First-principles data

[PBEsol] B4 Co1 Fe3 in Pm, #6: DOS near EF (about ±0.2 eV) = 0.702 states/eV per atom, spin polarisation in the vicinity of the Fermi level = -72.57 %, maximum atom-resolved spin moment = 1.245 μB